Computed values

formula	system	method	result
gaseous CH2SH	name: sulfanylmethyl radical	ωB97X-D3(BJ)	Hirshfeld charge on the CH2 group -0.06 e; Hirshfeld charge on the SH group 0.06 e; Hirshfeld spin population on the CH2 group 0.73; Hirshfeld spin population on the SH group 0.27
gaseous C2H3F	name: fluoroethylene	ωB97X-D3(BJ)	Hirshfeld charge on the CH2 group 0.00 e; Hirshfeld charge on the CH group 0.09 e; Hirshfeld charge on the F atom -0.09 e
gaseous C2H3Cl	name: chloroethylene	ωB97X-D3(BJ)	Hirshfeld charge on the CH2 group 0.02 e; Hirshfeld charge on the CH group 0.01 e; Hirshfeld charge on the Cl atom -0.03 e
gaseous CH2=C=O	name: ketene	ωB97X-D3(BJ)	Hirshfeld charge on the CH2 group -0.04 e; Hirshfeld charge on the C atom that bears no H 0.19 e; Hirshfeld charge on the O atom -0.16 e
gaseous CH2=CMeCOOMe	name: methyl methacrylate	ωB97X-D3(BJ)	Hirshfeld charge on the CH2 group 0.03 e
gaseous CH2CN⁻	singlet, anion of: cyanomethyl radical	ωB97X-D3(BJ)	Hirshfeld charge on the CH2 group -0.44 e; Hirshfeld charge on the C atom that bears no H -0.08 e; Hirshfeld charge on the N atom -0.48 e
gaseous Hdmpd	name: 2,4-dimethyl-1,3-pentadiene	ωB97X-D3(BJ)	Hirshfeld charge on the CH2 group -0.03 e; least positive Hirshfeld charge on one C atom that bears no H -0.02 e; most positive Hirshfeld charge on one C atom that bears no H -0.01 e; Hirshfeld charge on each CH3 group 0.03 e; Hirshfeld charge on the CH group -0.03 e